First-principles data

zinc-blende indium phosphide, Fe_In center, charge -1, spin 2, about D2d symmetry, nucleus: In with 4 P at 2.56 Å, 8.34 Å from the atom with the most spin, mean of 8 alike | DD-PBE0 on HSE06 geometries (remark: the isotropic part lacks core polarization) | isotropic hyperfine coupling constant a_iso for ¹¹⁵In 2.44 MHz | ¹¹⁵In anisotropic HF coupling A_aniso (A∥ = A_iso + 2A_aniso) 0.13 MHz